First-principles data

Si₉H (R-3m); DFT-PBE; cell volume per atom 20.4 A^3/atom
BaLaNiO4 (P4/mmm); DFT (r2SCAN); ΔHf -2.55 eV/atom
KNaCdTe2 (P-1); DFT-PBE; ρ_calc 3.88 g cm⁻³; atomization energy per atom 2.30 eV/atom
BeFe₂(SO₄)F₄ (Amm2), start: r²SCAN; spin-polarised G0W0@r2SCAN; lowest empty d level relative to the conduction band minimum (G0W0 on top of r²SCAN) 0.00 eV
MgVO(PO₄) (C2/c); DFT-PBE; cell volume per atom 11.3 A^3/atom
Zn₃FeTe₄ (P-4m2); hybrid DFT (HSE06); calculated min. direct gap 2.16 eV
BaZn(CO3)2 (P212121); an optimally tuned hybrid (PBE-based, with a spin-orbit correction); calculated difference between the minimum direct gap and the fundamental gap with the optimally tuned hybrid functional 0.07 eV
Gd2FeIr3 (R-3m); DFT-PBE; largest atomic magnetic moment 7.02 Bohr magnetons; saturation magnetisation μ_0M_s 1.27 T; abs((N_↑ − N_↓)/(N_↑ + N_↓)) at EF 4 %; min(E_non-FM) − EFM -39 meV per magnetic atom
Cs₄MnPF₃ (P4/nmm); DFT (r2SCAN); calculated min. direct gap 0.62 eV
MnF2 (Fm-3m); HSE06+D3; calculated band gap Eg 5.31 eV; vs observed: MnF2 (rutile, P42/mnm): band gap 9.0 eV
Mn2Co2C (P4/mmm); DFT-PBE; magnetic moment 0.51 μB/atom
BiNbSiO₆ (P312); DFT (r2SCAN); B0 168 GPa
Na₂NiTcO₄ (P2/c); r2SCAN+U; ΔHf -1.73 eV/atom
SrCeN2 (Pmmn); hybrid DFT (HSE06); calculated band gap Eg 2.28 eV
Sr₂Cu₂O₅ (P4/mmm); DFT (r2SCAN); magnetic moment 0.00 μB/atom
LiCuTiBr₆ (P1); r2SCAN+rVV10; magnetic moment 0.00 μB/atom
KNbSe₃ (P2₁); DFT (r2SCAN); ρ_calc 4.32 g cm⁻³; energy relative to competing phases 21 meV atom⁻¹; atomization energy per atom 4.07 eV/atom; total DOS at the Fermi energy 0.05 per eV per atom
PdBeSi (P-62m); DFT (r2SCAN); ΔHf -0.06 eV/atom
KNbOCl₄ (C2); r2SCAN+rVV10; magnetic moment 0.00 μB/atom
BiCo₂F₉ (C2); r2SCAN+U; ρ_calc 5.02 g cm⁻³; energy relative to competing phases 44 meV atom⁻¹
Sm₂ZrN₂S₂ (R-3m); r2SCAN+rVV10 (remark: 4f moments left out); magnetic moment 0.00 μB/atom
RbAuO (I4/mmm); r2SCAN+rVV10; ρ_calc 7.08 g cm⁻³; energy relative to competing phases -48 meV atom⁻¹; atomization energy per atom 3.43 eV/atom
MgMnFeO₄ (Imma); r2SCAN+U; magnetic moment 0.00 μB/atom
RbCo₂TeO₆ (C2); r2SCAN+rVV10; calculated band gap Eg 1.62 eV